First-principles data

Co2 Ir1 Ni3 (Cmmm, #65) by r2SCAN → 3d orbital population per Co atom (occupied states) 7.7, mean energy of the filled cobalt 3d states measured from the Fermi level -3.03 eV, 3d orbital population per Ni atom (occupied states) 8.8, mean energy of the filled nickel 3d states measured from the Fermi level -2.37 eV, 5d orbital population per Ir atom (occupied states) 8.1, mean energy of the filled iridium 5d states measured from the Fermi level -3.60 eV